DFT results

Cs2Li2ZrSe4 (cesium lithium zirconium selenide) (C222, orthorhombic) was studied in r²SCAN+D3(BJ)-ATM, where its mean electronic relative permittivity equals 3.821 and its long-wavelength refractive index (mean over directions) equals 1.955. Within PET-OMat-S (machine-learned potential), Mg3Rh3In (R-3m) is found to have a bulk modulus of 101 GPa. Within r²SCAN, Ta7WN8 (P-3m1) is found to have a formation energy of -1.0 eV/atom. Within PET-OMat-S (machine-learned potential), intermetallic CaVPt2Sn (I-4m2, tetragonal) is found to have an elastic constant C44 of 24.78 GPa, a Poisson's ratio (Hill average) of 0.388, a longitudinal speed of sound in a polycrystal of 3.615 km/s, a transverse speed of sound in a polycrystal of 1.544 km/s and an elastic Debye temperature of 188.8 K.